First-principles data

We ran r2SCAN on lead on the bismuth site in BiCl<sub>6</sub>Cu<sub>2</sub>Tl (R-3) (1/4 substitution) and found that its largest spin moment on one atom is 0.120 μB.

When a 2D sheet of I<sub>6</sub>Mg<sub>2</sub>Mn (P-31m) (thickness of 2 layers) is calculated with SCAN+rVV10, the largest spin moment on one atom is 4.473 μB.

We ran rVV10 on a 2D sheet of Br<sub>4</sub>MnPb (P2/m) (thickness of 3 layers) and found that its largest spin moment on one atom is 4.531 μB.

We ran PBEsol on the (110) surface of CoPt3 (Pmmm) (4.4 Å film) and found that its largest spin moment on one atom is 2.100 μB.

We ran r2SCAN+rVV10 on La2NiGeO6 (C2/m) (remark: not the ground state) and found that its largest spin moment on one atom is 1.675 μB.

When BrCrTe (P-1) is calculated with HSE06, the largest spin moment on one atom is 3.432 μB.

We ran r2SCAN on Br<sub>4</sub>Cl<sub>2</sub>MnTl<sub>2</sub> (I4/mmm) and found that its largest spin moment on one atom is 3.089 μB.

We ran r2SCAN on AlC<sub>8</sub>Co<sub>2</sub>FeMn<sub>4</sub> (C2) (remark: doubtful) and found that its largest spin moment on one atom is 2.174 μB and its energy of mixing from Mn2FeCoC4 and Mn2AlCoC4 in the I-4 structure is -6.069 meV/atom.